First-principles data

r²SCAN predicts that the 180° ferroelectric domain wall parallel to (110) in the polar orthorhombic (Pca2_1) phase of ZrO₂ (with the tetragonal pattern reversed and the polar layers in register) (remark: not checked against measurements) has a domain wall energy per unit area of 172.3 mJ/m², a barrier for the whole wall to move one step, with oxygen staying in its cation tetrahedron of 514.3 mJ/m² and a difference in polarization between the two sides of the wall, O staying in its cation tetrahedron of 103.1 μC/cm2.
r2SCAN + Landauer transport gives H at the Σ5 [001] symmetric tilt grain boundary with (210) boundary plane in fcc Cu (interstitial occupancy, solute areal density of 7.0×10¹⁴ cm⁻²) (remark: this method missed its lab check on pure metals' clean boundaries) a RA_doped − RA_clean of 0.151 fΩ m², a resistance-area product of 0.293 fΩ m², an average electron reflection coefficient of 25.4 % and a Landauer conductance per unit area of 0.8642 ×10¹⁵ S/m².
binary-encounter-Bethe (BEB) theory on Hartree-Fock orbitals with an ωB97M-V threshold gives gaseous nOctSH (name: 1-octanethiol) (remark: not checked against measurements) an E(σ_max) for electron-impact ionization of 73 eV.
r2SCAN ΔSCF predicts that an In atom (with a share of the trapped electrons; neighbours O at 2.15, 2.29, 2.32 and 2.40 Å; nearest metal Zn at 2.73 Å; 2.06 Å from the defect) at an O vacancy (charge 0; the missing O was bonded to 2 In, 1 Ga and 1 Zn; nearest metals In at 2.1 Å, Zn at 2.2 Å, In at 2.3 Å, Ga at 2.4 Å and Zn at 3.3 Å) in a-InGaZnO₄ (remark: not checked against measurements; a learned potential made the glass) has an In 3d binding energy relative to the average for indium in the defect-free film of -0.53 eV.
r2SCAN+rVV10 gives a free-standing (111) slab of polar orthorhombic (Pca21) Hf₀.₅Zr₀.₅O₂ with 3 cation layers (c-axis polarization, plane-by-plane Hf/Zr alternation, top and bottom each with 4 × (2 F in place of one O) per 45 Å² cell) (remark: not checked against measurements; it may have no barrier to the lower form; only metastable) a ⟨d_bond⟩ in cation layer 1 from the P+ face of 2.097 Å, a ⟨d_bond⟩ in cation layer 2 from the P+ face of 2.109 Å and a ⟨d_bond⟩ in cation layer 3 from the P+ face of 2.090 Å.
r2SCAN+rVV10 predicts that CH₃F on F-terminated monoclinic HfO₂(1̄11), 18.3 F per nm² (0.76 intact molecules per nm²) (remark: the surface is metastable, as it has a lower form; a bond of the surface opens) has a shortest bond from adsorbate F to surface Hf of 2.33 Å, a largest adsorption-induced change in C-F bond length of 0.059 Å and a largest adsorption-induced change in C-H bond length of -0.006 Å.
transition-state theory on HSE06-D3(BJ)//r2SCAN+rVV10 gives tetrakis(dimethylamido)zirconium adsorbed on amorphous SiO2 with 4.1 OH per nm² (1.45 nm² cell, gas at 10 Pa) (remark: not checked against measurements; one patch of a glass that a learned potential made; the slab has a lower form) a log10 of the equilibrium fractional coverage by the intact molecule at 250 °C, ignoring reactions of -4.2.
LAK gives Ni₂TaAl (Fm3̄m, No. 225) (remark: not checked against measurements; the lattice has imaginary phonons at 295 K in one or more functionals) a total Fermi surface area, summed over both spins of 25.2 Å⁻², an average carrier speed at the Fermi level of 4.32 ×10⁵ m/s and a Fermi-level DOS per atom of 0.496 states/(eV atom).
r2SCAN+rVV10 with PBEsol's Born charges and ε∞ gives aluminum- and antimony-doped TiO₂ anatase (1 Al and 1 Sb in place of titanium in 16 formula units) (lowest arrangement found, stress-free, space group Pmm2, the ideal anatase cell's axes a ≤ b, single domain at 0 K and fixed strain) (remark: this method missed its lab check) an effective k value along b over ±1 MV/cm of 46.8, a P_ind along b at 1 MV/cm of 4.06 μC/cm2 and a charged energy density for a b-axis field of 1 MV/cm of 2.03 J/cm³.
r²SCAN predicts that a Ga atom (bonded to 4 O; 2.80 Å from the defect) at interstitial H (charge -1; as a hydroxyl; nearest metals In at 2.4 Å, In at 2.5 Å, Ga at 2.8 Å, In at 2.9 Å and In at 3.0 Å) in amorphous oxide of In and Ga in the atomic ratio 1:1 (remark: such values missed their lab check; a learned potential made the glass; it may ionize in a larger cell; metals trap two of the electrons, and in HSE06 such forms are almost never as stable as charge +1; includes a lasting rearrangement of the glass) has a C_Q(⁷¹Ga) of -12.4 MHz and an EFG asymmetry parameter η of 0.71.
B2GP-PLYP-D3(BJ)//ωB97X-D3(BJ) gives the gas-phase dissociative electron attachment e⁻ + Ge(NHMe)(NEtMe) → Ge(NEtMe) + NHMe⁻ (remark: not checked against measurements) a 0 K thermochemical threshold energy of 2.94 eV.
harmonic transition-state theory on optB88-vdW//rev-vdW-DF2 gives the reaction NH* + O* → OH* + N* on Si-terminated tetragonal WSi₂(112) (remark: the same calculation in rev-vdW-DF2 missed its lab check on barriers) a log10 of the reverse rate constant in s⁻¹ at 300 °C, per site at unit coverages of 7.0.